r²SCAN ΔSCF on r²SCAN+rVV10 geometries predicts that a surface Co atom (bonded to H and 9 Co, and to Al of the adsorbate; level with the adsorbate-free surface's top heavy atom) beside the adsorbed product of the step AlHMe2 → AlMe2* + H* on bare (0001)-oriented cobalt surface (at a coverage of 1.19/nm²) (remark: its lab check passed, but had no case like this; the product may have lower forms; about the mean of a spin-split line) has a binding energy offset of the cobalt 2p3/2 photoemission peak from the substrate's own peak of -0.04 eV, an initial-state contribution to the Co 2p3/2 core-level shift relative to the substrate peak of -0.13 eV and a relaxation contribution to the Co 2p3/2 chemical shift with respect to the substrate peak of 0.09 eV.